First-principles data

We ran r2SCAN on YInSe2 (Amm2) and found that its enthalpy of formation is -1.4 eV per atom.
When SnS (Cmc21) (-3% biaxial strain in the (001) plane) is calculated with PBEsol on HSE06 bands + SOC, the orientation-averaged electron mobility at room temperature is 262.5 cm²/Vs, the average electron mobility μ_e parallel to the strain plane at room temperature is 281.1 cm²/Vs, the electron mobility μ_e normal to the strain plane at room temperature is 225.2 cm²/Vs, the isotropically averaged hole mobility (T = 300 K) is 128.5 cm²/Vs, the mean mobility of holes parallel to the strained plane at room temperature is 91.49 cm²/Vs and the hole drift mobility perpendicular to the plane of strain (T = 300 K) is 202.4 cm²/Vs. As measured, SnS (Pnma) has a hole mobility of 90 cm²/(V s) (single crystal, 1e+18 carriers per cm³, 300 K, p-type). As measured, unstrained SnS (orthorhombic, Pnma) has an electron mobility of 13 cm²/(V s).
We ran LDA on La2Te3 (dilanthanum tritelluride) (R-3c) and found that its computed lowest direct bandgap is 1.699 eV. In experiments on La2Te3 (I-43d), the band gap is 1.4 eV.
We ran r2SCAN-L on AlBNP (Pmm2) ((010) in-plane biaxial strain of -3%) (remark: doubtful) and found that its E_strain is 15.30 meV atom⁻¹.
When In7P3As3Sb (R3m) is calculated with HISS+SOC, the computed VBM–CBM gap is 0.0 eV.
We ran PBEsol+DMFT on Mn2BiSe (C2/m) and found that its largest lasting magnetic moment of any d shell in the paramagnetic regime is 4.061 Bohr magnetons and its largest instantaneous d-electron local moment is 4.133 Bohr magnetons.
When Ta3Mo4 (R-3m) is calculated with PBEsol, the ρ(300 K) is 5 μΩ-cm.
When rutile-type iridium(IV) oxide (uniaxial strain ε = -1% along [100]) is calculated with r2SCAN, the electronic density of states near the Fermi level (within about 0.2 eV) is 0.478 states/eV per atom, the Drude plasma energy ħω_p averaged over directions is 3.922 eV, the product of resistivity and electron mean free path, averaged over directions is 11.94 10⁻¹⁶ Ω m², the E_strain is 0.331 meV atom⁻¹ and the uniaxial stress σ (positive in tension) is -1.014 GPa.
When TlInSeI6 (I-4) is calculated with PET-MAD-S 1.6 (machine-learned potential), the enthalpy of formation is -0.4 eV per atom.
When TaAgAl (I4mm) is calculated with PBEsol, the bulk modulus K is 151 GPa.
We ran rSCAN on HfZrCSe (P-6m2) (using the HfZrCS cell parameters) and found that its electronic density of states near the Fermi level (within about 0.2 eV) is 0.163 states/eV per atom.
We ran HISS on In4Al2As3Sb3 (P3m1) (using the In4Al2P3Sb3 cell parameters) and found that its computed lowest direct bandgap is 0.699 eV.
We ran r2SCAN on Ta2Hf2Ru (I4/mmm) (remark: without LO-TO splitting) and found that its highest Γ-point phonon frequency is 189 cm-1.
We ran LDA on K2CaPbO4 (P2/m) (remark: doubtful: it includes the strain energy of another functional's geometry) and found that its enthalpy of formation is -2.0 eV per atom.
We ran MS-PBEl on Zr4AgGa (I422) and found that its atomic volume is 21 Å^3/atom.
We ran r2SCAN on Sc5BN6 (P2/m) (remark: without LO-TO splitting) and found that its highest Γ-point phonon frequency is 723 cm-1.
We ran r2SCAN on hexagonal tantalum disilicide and found that its ρ_ph(300 K) in the ab plane is 38.00 μΩ-cm, its c-axis ρ_e-ph at room temperature is 20.98 μΩ-cm, its electron-phonon coupling constant λ is 0.389 and its mean free path of electrons at room temperature is 8.257 nm. Experimentally, it has a resistivity of 40.1 μΩ cm (CrSi2 type, single crystal, in the basal plane, 298 K) and a resistivity of 20.2 μΩ cm (single crystal, along c, 293 K).
When Mo2P3 (P-6m2) (+2.25% (0001) biaxial strain, out-of-plane dimension fixed) is calculated with revTPSS, the electronic density of states near the Fermi level (within about 0.2 eV) is 0.233 states/eV per atom, the E_strain is 15.80 meV atom⁻¹ and the mean biaxial stress (tension positive) is 7.072 GPa.
When Lu2B2O4SeS (Cm) is calculated with LDA (remark: doubtful), the m_h* (harmonic average over directions) is 0.673 m₀.
We ran CAM-B3LYP on VRhGe (F-43m) (remark: without LO-TO splitting) and found that its highest Γ-point phonon frequency is 274 cm-1.
We ran PBEsol on PdAlSb (F-43m) and found that its enthalpy of formation is -0.5 eV per atom.
When SeO2 (C2/c) is calculated with rVV10 (remark: without LO-TO splitting), the highest Γ-point phonon frequency is 689 cm-1.
When Hf2Ti3VIn2C2 (Fmmm) is calculated with PBEsol, the atomic volume is 16 Å^3/atom.
When Nb2V2Au3 (P3m1) is calculated with r2SCAN (remark: not the ground state; doubtful), the electronic density of states near the Fermi level (within about 0.4 eV) is 0.914 states/eV per atom, the spin polarisation in the vicinity of the Fermi level is 2.78 % and the maximum zone-centre vibrational frequency of the computational cell is 257.7 cm-1.